Computed values

With rev-vdW-DF2, we obtain for MgIrRhAl (F-43m) a lowest optical phonon frequency at Γ (imaginary shown as negative) of 173.8 1/cm.

Calculations on BiSbTe3 (P2/m) (0.5 GPa) with rVV10 yield a lowest optical phonon frequency at Γ (imaginary shown as negative) of 35.07 1/cm.

Calculations on GaPOS3 (P1) (uniaxial strain ∥ [001]: +1.2%) with GGA-PBEsol yield a lowest optical phonon frequency at Γ (imaginary shown as negative) of 86.58 1/cm, a relative permittivity εr (electronic contribution, averaged over directions) of 4.959 and a n∞ (orientational average) of 2.227.

With HSE06, we obtain for TiNbRu3Al (Amm2) a lowest optical phonon frequency at Γ (imaginary shown as negative) of 144.0 1/cm.

With GGA-PBEsol, we obtain for HgZn4SSe4 (R3m) (biaxial ε∥ = +1%, (10-10) plane) a lowest optical phonon frequency at Γ (imaginary shown as negative) of 22.46 1/cm.

With SevenNet-l3i5+D3(BJ) (machine-learned potential), we obtain for C2BrNO (P-1) (3 GPa) a lowest optical phonon frequency at Γ (imaginary shown as negative) of 40.06 1/cm.

Calculations on Ba2LiO2Br (R-3m) with SevenNet-0 (machine-learned potential) yield a lowest optical phonon frequency at Γ (imaginary shown as negative) of 37.35 1/cm.

Calculations on AgHg2LuSe2S2 (Cm) with GGA-PBEsol yield a lowest optical phonon frequency at Γ (imaginary shown as negative) of 19.05 1/cm.

Calculations on SnSi5 (I-4m2) with GGA-PBEsol yield a lowest optical phonon frequency at Γ (imaginary shown as negative) of 79.67 1/cm, a κl,avg (300 K) of 38.02 W m⁻¹ K⁻¹, a κph(300 K) perpendicular to the c axis of 44.33 W m⁻¹ K⁻¹ and a directionally averaged lattice thermal conductivity at 300 K without isotope scattering of 41.12 W m⁻¹ K⁻¹.

Calculations on MoNi (P4/mmm) (on the lattice of MoIr) with r²SCAN (remark: doubtful: the cells may be in different spin or electronic states, so their differences needn't come from the stated change) yield a lowest optical phonon frequency at Γ (imaginary shown as negative) of 133.9 1/cm.

With GGA-PBEsol, we obtain for Ti2TaW3 (Cmmm) a lowest optical phonon frequency at Γ (imaginary shown as negative) of 92.17 1/cm.

With PET-OMat-S (machine-learned potential), we obtain for Mg3Zr2Ru (P4/mmm) a lowest optical phonon frequency at Γ (imaginary shown as negative) of 50.19 1/cm.

With r2SCAN+D3(BJ)-ATM, we obtain for Sc2ZnO4 (R3m) a lowest optical phonon frequency at Γ (imaginary shown as negative) of 96.65 1/cm, a relative permittivity εr (electronic contribution, averaged over directions) of 4.145, a n∞ (orientational average) of 2.036 and a signed birefringence (nε − nω) of -0.050.

Calculations on Si5C3Ge2 (I-4m2) (biaxial ε∥ = +0.8%, (001) plane) with GGA-PBEsol yield a lowest optical phonon frequency at Γ (imaginary shown as negative) of 70.89 1/cm.

With MACE-MPA-0 (machine-learned potential), we obtain for Mg5Se3Te2 (R3m) a lowest optical phonon frequency at Γ (imaginary shown as negative) of 27.30 1/cm.

Calculations on NbVFe (Imma) (biaxial ε∥ = -1.2%, (010) plane) with PET-OMat-S (machine-learned potential) yield a lowest optical phonon frequency at Γ (imaginary shown as negative) of 108.7 1/cm.

Calculations on InGa2N2As (Imm2) (+1.5% (001) biaxial strain, out-of-plane dimension fixed) with r²SCAN yield a lowest optical phonon frequency at Γ (imaginary shown as negative) of 74.12 1/cm.

Calculations on MgCd2Hg2Te5 (R3m) (+2% (0001) biaxial strain, out-of-plane dimension fixed) with GGA-PBEsol yield a lowest optical phonon frequency at Γ (imaginary shown as negative) of 17.41 1/cm.

Calculations on Rh2ZnAl (Fm-3m) with r²SCAN yield a lowest optical phonon frequency at Γ (imaginary shown as negative) of 204.8 1/cm.

With LDA, we obtain for Rh3Ir (Pm-3m) a lowest optical phonon frequency at Γ (imaginary shown as negative) of 172.0 1/cm.

Calculations on MnNi2Ga (P4/mmm) with HSE06 (remark: doubtful: it relaxed to a cell whose proportions differ from the given one's by over 8%) yield a lowest optical phonon frequency at Γ (imaginary shown as negative) of 157.0 1/cm.

With SevenNet-l3i5 (machine-learned potential), we obtain for ZrCuGeSi (P4/nmm) a lowest optical phonon frequency at Γ (imaginary shown as negative) of 87.47 1/cm.

With GGA-PBEsol, we obtain for VMnRu2 (P4/mmm) a lowest optical phonon frequency at Γ (imaginary shown as negative) of 103.9 1/cm.

With PET-MAD-S 1.6+D3(BJ) (machine-learned potential), we obtain for AuGeAs (R3m) a lowest optical phonon frequency at Γ (imaginary shown as negative) of 75.41 1/cm.